With PBEsol, we obtain for tetragonal CuTiZr (P4/nmm) a mean density of states in a window of roughly ±0.4 eV centred on E_F of 0.770 states/eV per atom.
Calculations on Hf replacing Zr (site 3 of 3) in rhombohedral C5TaWZr3 (R3m) (substituted fraction x = 1/12) with HSEsol yield a mean density of states in a window of roughly ±0.4 eV centred on E_F of 0.170 states/eV per atom.
With SOGGA11, we obtain for Zn substituting for Co (site 1 of 7) in Co7Pd4Ni3 (P3m1) (3.57% Zn) a mean density of states in a window of roughly ±0.4 eV centred on E_F of 1.280 states/eV per atom, a spin polarization near E_F of -55.55 %, a M_tot per cell of 57.06 μB and a highest spin magnetic moment among all atomic sites of 1.789 μB.
Calculations on Sn replacing In (site 1 of 2) in tetragonal Au2BiIn2Sb (P-4m2) (25% Sn substitution) with HSE06 yield a mean density of states in a window of roughly ±0.4 eV centred on E_F of 0.348 states/eV per atom.
With vdW-DF2, we obtain for monoclinic vanadium monoboride (P21/m) a mean density of states in a window of roughly ±0.4 eV centred on E_F of 0.336 states/eV per atom.
Calculations on Pt substituting for Rh in RhNi3Al4 (P4/mmm) (1 in 4) with OFR2 yield a mean density of states in a window of roughly ±0.4 eV centred on E_F of 0.428 states/eV per atom.
With r2SCAN+D3(BJ), we obtain for triclinic HfSe5TeVZr (P1) a mean density of states in a window of roughly ±0.4 eV centred on E_F of 0.378 states/eV per atom, a spin polarization near E_F of 64.55 %, a highest spin magnetic moment among all atomic sites of 1.563 μB and a mixing energy relative to HfZrVTe6 and HfZrVSe6 in the R3 structure of 2.724 meV/atom.
With r²SCAN, we obtain for AlB2-type magnesium diboride (P6/mmm) a mean density of states in a window of roughly ±0.4 eV centred on E_F of 0.206 states/eV per atom.
With HSE06, we obtain for a neutral Ga-site vacancy in orthorhombic AlGaNiRu (Pmmm) (32 atoms per supercell) a mean density of states in a window of roughly ±0.4 eV centred on E_F of 0.170 states/eV per atom.
Calculations on Au replacing Pt (site 3 of 4) in tetragonal HfPt9Sn2 (P4/mmm) (substituted fraction x = 1/36) with r²SCAN yield a mean density of states in a window of roughly ±0.4 eV centred on E_F of 0.258 states/eV per atom.
With revTPSS, we obtain for Mo substituting for Zr in Al4Zr2C5 (C2/m) (1 in 6) a mean density of states in a window of roughly ±0.4 eV centred on E_F of 0.197 states/eV per atom.
Calculations on a neutral Ga-on-La antisite in La2Rh4GaSn3 (P-4m2) (30-atom cell) with PBEsol yield a mean density of states in a window of roughly ±0.4 eV centred on E_F of 0.571 states/eV per atom.